Simulation summary

gadolinium digermanate [P1] was studied in r2SCAN, where its ratio of bulk modulus to shear modulus equals 2.54, its longitudinal acoustic velocity equals 5.27 km/s, its shear wave velocity equals 2.68 km/s, its average sound speed v_avg equals 3.00 km/s, its Debye temperature θD equals 380 K and its minimum lattice thermal conductivity equals 1.1 W/m·K. Cu4LaSr3O8 [Pmc2_1] was studied in r2SCAN, where its ratio of bulk modulus to shear modulus equals 2.30, its longitudinal acoustic velocity equals 5.53 km/s, its shear wave velocity equals 2.90 km/s, its average sound speed v_avg equals 3.24 km/s, its Debye temperature θD equals 402 K and its minimum lattice thermal conductivity equals 1.1 W/m·K. Within r2SCAN, ZnNiV [Pmmn] (remark: metallic, and in good metals electrons carry most of the heat) is found to have a ratio of bulk modulus to shear modulus of 2.71, a longitudinal acoustic velocity of 5.51 km/s, a shear wave velocity of 2.74 km/s, an average sound speed v_avg of 3.08 km/s, a Debye temperature θD of 396 K and a minimum lattice thermal conductivity of 1.1 W/m·K. Within r²SCAN+rVV10, SnZn2Se4 [I-42m] is found to have a ratio of bulk modulus to shear modulus of 1.75, a longitudinal acoustic velocity of 3.65 km/s, a shear wave velocity of 2.08 km/s, an average sound speed v_avg of 2.31 km/s, a Debye temperature θD of 235 K and a minimum lattice thermal conductivity of 0.51 W/m·K. Within r2SCAN, Nb2Rh3Zn [P4/mmm] (remark: metallic, and in good metals electrons carry most of the heat) is found to have a ratio of bulk modulus to shear modulus of 2.94, a longitudinal acoustic velocity of 5.52 km/s, a shear wave velocity of 2.67 km/s, an average sound speed v_avg of 3.00 km/s, a Debye temperature θD of 363 K and a minimum lattice thermal conductivity of 1.0 W/m·K. Within r2SCAN, Ca2BiTaO6 [Cmc21] is found to have a ratio of bulk modulus to shear modulus of 2.21, a longitudinal acoustic velocity of 3.99 km/s, a shear wave velocity of 2.12 km/s, an average sound speed v_avg of 2.37 km/s, a Debye temperature θD of 283 K and a minimum lattice thermal conductivity of 0.74 W/m·K. Within r2SCAN, Dy2ReB6 [Pbam] (remark: metallic, and in good metals electrons carry most of the heat) is found to have a ratio of bulk modulus to shear modulus of 1.11, a longitudinal acoustic velocity of 6.95 km/s, a shear wave velocity of 4.45 km/s, an average sound speed v_avg of 4.89 km/s, a Debye temperature θD of 658 K and a minimum lattice thermal conductivity of 1.8 W/m·K. YbPt [Pnma] was studied in r2SCAN (remark: metallic, and in good metals electrons carry most of the heat), where its ratio of bulk modulus to shear modulus equals 2.58, its longitudinal acoustic velocity equals 3.19 km/s, its shear wave velocity equals 1.61 km/s, its average sound speed v_avg equals 1.81 km/s, its Debye temperature θD equals 193 K and its minimum lattice thermal conductivity equals 0.46 W/m·K. Within r²SCAN+rVV10, Bi2SnLa [P4/mmm] (remark: metallic, and in good metals electrons carry most of the heat) is found to have a ratio of bulk modulus to shear modulus of 4.03, a longitudinal acoustic velocity of 2.86 km/s, a shear wave velocity of 1.24 km/s, an average sound speed v_avg of 1.40 km/s, a Debye temperature θD of 134 K and a minimum lattice thermal conductivity of 0.31 W/m·K. Within r²SCAN+rVV10, In3Te2Se2 [C2/m] (remark: metallic, and in good metals electrons carry most of the heat) is found to have a ratio of bulk modulus to shear modulus of 1.88, a longitudinal acoustic velocity of 3.48 km/s, a shear wave velocity of 1.94 km/s, an average sound speed v_avg of 2.16 km/s, a Debye temperature θD of 212 K and a minimum lattice thermal conductivity of 0.45 W/m·K. Within r2SCAN, BiY3O7 [Cmcm] is found to have a ratio of bulk modulus to shear modulus of 1.90, a longitudinal acoustic velocity of 6.46 km/s, a shear wave velocity of 3.59 km/s, an average sound speed v_avg of 4.00 km/s, a Debye temperature θD of 497 K and a minimum lattice thermal conductivity of 1.3 W/m·K. Dy2O2Te [I4/mmm] was studied in r2SCAN, where its ratio of bulk modulus to shear modulus equals 2.00, its longitudinal acoustic velocity equals 4.18 km/s, its shear wave velocity equals 2.29 km/s, its average sound speed v_avg equals 2.55 km/s, its Debye temperature θD equals 285 K and its minimum lattice thermal conductivity equals 0.68 W/m·K. AlZn11Ca [C2/m] was studied in r2SCAN (remark: metallic, and in good metals electrons carry most of the heat), where its ratio of bulk modulus to shear modulus equals 1.51, its longitudinal acoustic velocity equals 4.88 km/s, its shear wave velocity equals 2.90 km/s, its average sound speed v_avg equals 3.21 km/s, its Debye temperature θD equals 383 K and its minimum lattice thermal conductivity equals 0.95 W/m·K. Within r²SCAN+rVV10, La4SiTe2Se [P2/m] (remark: metallic, and in good metals electrons carry most of the heat) is found to have a ratio of bulk modulus to shear modulus of 1.82, a longitudinal acoustic velocity of 4.24 km/s, a shear wave velocity of 2.39 km/s, an average sound speed v_avg of 2.66 km/s, a Debye temperature θD of 250 K and a minimum lattice thermal conductivity of 0.50 W/m·K. Within r2SCAN, Ga3ZnNi4Y2 [P-4m2] (remark: metallic, and in good metals electrons carry most of the heat) is found to have a ratio of bulk modulus to shear modulus of 4.44, a longitudinal acoustic velocity of 4.62 km/s, a shear wave velocity of 1.92 km/s, an average sound speed v_avg of 2.17 km/s, a Debye temperature θD of 257 K and a minimum lattice thermal conductivity of 0.74 W/m·K. Rh3TbB2 [P6/mmm] was studied in r2SCAN (remark: metallic, and in good metals electrons carry most of the heat), where its ratio of bulk modulus to shear modulus equals 1.99, its longitudinal acoustic velocity equals 6.04 km/s, its shear wave velocity equals 3.31 km/s, its average sound speed v_avg equals 3.70 km/s, its Debye temperature θD equals 467 K and its minimum lattice thermal conductivity equals 1.3 W/m·K. lithium metaphosphate [P2_1/c] was studied in r2SCAN, where its ratio of bulk modulus to shear modulus equals 1.92, its longitudinal acoustic velocity equals 4.98 km/s, its shear wave velocity equals 2.76 km/s, its average sound speed v_avg equals 3.08 km/s, its Debye temperature θD equals 401 K and its minimum lattice thermal conductivity equals 1.1 W/m·K. Within r2SCAN, NiRu3As6P2 [P2/m] (remark: metallic, and in good metals electrons carry most of the heat) is found to have a ratio of bulk modulus to shear modulus of 1.50, a longitudinal acoustic velocity of 6.28 km/s, a shear wave velocity of 3.73 km/s, an average sound speed v_avg of 4.13 km/s, a Debye temperature θD of 487 K and a minimum lattice thermal conductivity of 1.2 W/m·K. Zr6Co5Ru [Cmmm] was studied in r2SCAN (remark: metallic, and in good metals electrons carry most of the heat), where its ratio of bulk modulus to shear modulus equals 2.08, its longitudinal acoustic velocity equals 5.45 km/s, its shear wave velocity equals 2.95 km/s, its average sound speed v_avg equals 3.29 km/s, its Debye temperature θD equals 384 K and its minimum lattice thermal conductivity equals 0.97 W/m·K. Within r²SCAN+rVV10, YCuTe2 [P2/m] is found to have a ratio of bulk modulus to shear modulus of 2.20, a longitudinal acoustic velocity of 3.62 km/s, a shear wave velocity of 1.93 km/s, an average sound speed v_avg of 2.15 km/s, a Debye temperature θD of 212 K and a minimum lattice thermal conductivity of 0.46 W/m·K. Al10Co2Y [Cmcm] was studied in r2SCAN (remark: metallic, and in good metals electrons carry most of the heat), where its ratio of bulk modulus to shear modulus equals 1.52, its longitudinal acoustic velocity equals 7.40 km/s, its shear wave velocity equals 4.38 km/s, its average sound speed v_avg equals 4.85 km/s, its Debye temperature θD equals 582 K and its minimum lattice thermal conductivity equals 1.5 W/m·K. Within r2SCAN, Zn2Mg4Y [Cmmm] (remark: metallic, and in good metals electrons carry most of the heat) is found to have a ratio of bulk modulus to shear modulus of 1.88, a longitudinal acoustic velocity of 5.00 km/s, a shear wave velocity of 2.79 km/s, an average sound speed v_avg of 3.11 km/s, a Debye temperature θD of 334 K and a minimum lattice thermal conductivity of 0.77 W/m·K. Within r2SCAN, hexagonal holmium trihydroxide is found to have a ratio of bulk modulus to shear modulus of 2.34, a longitudinal acoustic velocity of 4.76 km/s, a shear wave velocity of 2.48 km/s, an average sound speed v_avg of 2.78 km/s, a Debye temperature θD of 407 K and a minimum lattice thermal conductivity of 1.3 W/m·K. AgPdTi [P4/nmm] was studied in r2SCAN (remark: metallic, and in good metals electrons carry most of the heat), where its ratio of bulk modulus to shear modulus equals 3.39, its longitudinal acoustic velocity equals 4.49 km/s, its shear wave velocity equals 2.07 km/s, its average sound speed v_avg equals 2.33 km/s, its Debye temperature θD equals 274 K and its minimum lattice thermal conductivity equals 0.75 W/m·K.